Crystal, Symmetry, System, Functional, Remark, Electron effective mass m* [m0]
monoclinic Pb2SSnSrTe3, Pm, uniaxial strain ε = +1% along [100], PBEsol, doubtful, 0.21
monoclinic Cu2HgS2SeSiTe, Cm, -, TASK, -, 0.26
orthorhombic HfNO2Sc, I2_12_12_1, "+2% biaxial strain parallel to (001), zero out-of-plane strain", HSE06, -, 0.63
hexagonal BiFS, P6_3mc, same cell size and shape as BiSeF, r²SCAN+D3(BJ), -, 0.49